1. clean (100) surface of aluminum, recoil ejection of Al from the surface, kick along the outward normal to the Al atom, which has 8 Al-Al bonds to the surface and is outermost, 1.27 nm² cell at 0 K, one trajectory after a recoil of 4.473 eV: r²SCAN molecular dynamics rise of the Al (at 83.69 fs) 3.55 Å, rise of the Al (at 105.64 fs) 4.08 Å
2. Ga2O3 with an amorphous structure, Ga atom (with a share of the trapped electrons; neighbours O at 1.91, 1.95 and 2.01 Å; nearest metal Ga at 2.45 Å; 1.63 Å from the defect) at an O vacancy holding one H (charge -1; as H on metal; the missing O was bonded to 3 Ga; nearest metals Ga at 1.1 Å, Ga at 1.6 Å, Ga at 2.5 Å, Ga at 3.1 Å and Ga at 3.4 Å): r2SCAN (remark: a learned potential made the glass; metals trap two of the electrons, and in HSE06 such forms are almost never as stable as charge +1) gain of s electrons in the atom's sphere (relative to the same atom without the defect) 0.13